## (100) face of silicon, 2×1 reconstructed and covered with one hydrogen per dimer atom, after 5.1 hydrogen atoms per square nanometer are swapped for chlorine, recoil ejection of Cl from the surface, PKA: outermost Cl with 1 Cl–Si bond to the surface, direction: outward normal, cell: 1.18 nm², temperature: 0 K
PBEsol on r2SCAN geometries results
remark: the same calculation in r2SCAN missed its lab check on differences between elements' cohesive energies
energy cost of removing a neutral chlorine atom with all atomic positions fixed: 4.36 eV

## Si0.5Ge0.5(100)-(2×1), with one Cl on each dimer atom, recoil ejection of Cl from the surface, kick along the outward normal to the Cl atom, which has 1 Cl-Ge bond to the surface and is outermost, 1.22 nm² cell at 0 K
PBEsol on r2SCAN geometries results
remark: not checked against measurements
energy cost of removing a neutral chlorine atom with all atomic positions fixed: 3.80 eV